Computed values

CuBr, isolated sheet; GGA-PBEsol; CBM depth below vacuum: 3.76 eV